Calculated properties

compound & system & theory & remark & result \\
\hline
(10-10) surface of AlN with one NH₂ group bound to each outermost aluminum atom and one hydrogen atom to each outermost nitrogen atom & Ta atom (in H7N3Ta; bonded to 3 N, and to 2 N of the surface) of the adsorbed product of the step N-H* + N-Ta(NH2)4* → (N)2Ta(NH2)3* + NH3 (earlier: TaCl5 binds at N-H and loses Cl as HCl, then NH3 replaces the grafted group's Cl with NH2, releasing HCl (four times)), θ = 1.08 nm⁻² & HSE06 ΔSCF on r2SCAN+rVV10 geometries & not checked against measurements; one NH2 had gained or lost an atom beforehand, which the equation doesn't show; the product may have lower forms; less sure for a transition metal in a compound & Ta 4f7/2 chemical shift referenced to the tantalum atom bonded to 5 Cl in the free TaCl₅ molecule -5.57 eV \\
bare θ-TaN(0001), ending in Ta & surface Ta atom (bonded to 3 N, and to Cl and Hf of the adsorbate; 0.1 Å above the adsorbate-free surface's top heavy atom) beside reacted HfCl4 (split into Cl2Hf (on Ta) and 2 × Cl (on Ta)), coverage 1.12 per nm² & PBEsol ΔSCF on r2SCAN+rVV10 geometries & its lab check passed, but had no case like this; the surface is metastable, as it has a lower form; other products may be lower & Ta 4f7/2 CLS relative to the substrate component -0.46 eV \\
non-crystalline Ta₂O₅ carrying 4.7 OH per nm² of surface & surface Ta atom (bonded to 5 O, and to N of the adsorbate; 3.7 Å below the adsorbate-free surface's top heavy atom) beside intact adsorbed SiMe3(NMe2), θ = 0.79 nm⁻² & r2SCAN ΔSCF on r2SCAN+rVV10 geometries & its lab check passed, but had no case like this; one small patch, and a learned potential made the glass; the surface is metastable, as it has a lower form; at best metastable, as a reacted form is lower; less sure for a transition metal in a compound & Ta 4f7/2 CLS relative to the substrate component -0.28 eV; initial-state contribution to the Ta 4f7/2 core-level shift relative to the substrate peak -0.20 eV; core-hole screening contribution to the Ta 4f7/2 BE shift relative to the substrate signal -0.08 eV \\
α-cristobalite SiO2(101) with 4.9 F per nm² & Ta atom (bonded to 5 Cl, and to F of the surface) of intact adsorbed TaCl5, coverage 0.61 per nm² & HSE06 ΔSCF on r2SCAN+rVV10 geometries & not checked against measurements; less sure for a transition metal in a compound & Ta 4f7/2 chemical shift referenced to the tantalum atom bonded to 5 Cl in the free TaCl₅ molecule -0.51 eV \\
monoclinic ZrO₂(001) hydroxylated to 7.5 bridged OH groups/nm² & Ta atom (in C8H24N4Ta; bonded to 4 N, and to 2 O of the surface) of the adsorbed product of the step O-H* + Ta(NMe2)5 → O-Ta(NMe2)4* + HNMe2, θ = 0.93 nm⁻² & HSE06 ΔSCF on r2SCAN+rVV10 geometries & not checked against measurements; the product may have lower forms; less sure for a transition metal in a compound & ΔEB(Ta 4f7/2) relative to Ta bonded to 5 N in gas-phase PDMAT 0.79 eV \\
Si(100)-(2×1) with two F atoms per dimer, one at each end & Ta atom (bonded to 5 Cl, and to F of the surface) of intact adsorbed TaCl5, θ = 0.85 nm⁻² & HSE06 ΔSCF on r2SCAN+rVV10 geometries & not checked against measurements; less sure, as electrons probably drifted into a level that the hole pulls down; less sure for a transition metal in a compound & Ta 4f7/2 chemical shift referenced to the tantalum atom bonded to 5 Cl in the free TaCl₅ molecule -0.99 eV \\
gaseous tantalum pentabromide (TaBr5) & Ta atom (bonded to 5 Br), isolated-molecule calculation & all-electron r2SCAN ΔSCF on r2SCAN+rVV10 geometries & its lab check passed, but lacked some of these elements; less sure for a transition metal in a compound & Ta 4f7/2 chemical shift referenced to the tantalum atom bonded to 5 Cl in the free TaCl₅ molecule -0.65 eV \\